Computed values

Formula  Space group  Method  Modulus of rigidity (G) [GPa]  Young's modulus of elasticity [GPa]
Ir2HoB2  #70  PBE  50.2  139
Ru3Mo3H5  #156  r2SCAN  169  426